Calculated properties

Compound  Symmetry  Case  Theory  Remark  Surface energy per unit area [J/m^2]
HZO  I4_1/a  (110) surface, thickness t = 7.1 Å  DFT-LDA  doubtful: it includes the strain energy of another functional's geometry  1.47
TiVO4  Cmmm  (100) surface, thickness t = 6.4 Å  PET-OMat-S (machine-learned potential)  -  0.24
alpha-copper indium diselenide  -  (110) surface, thickness t = 8.2 Å  DFT (PBE)  doubtful: it includes the strain energy of another functional's geometry  0.39
molybdenum tetraphosphide  C2/c  (001) surface, thickness t = 5.5 Å  MACE-MPA-0 (machine-learned potential)  -  0.93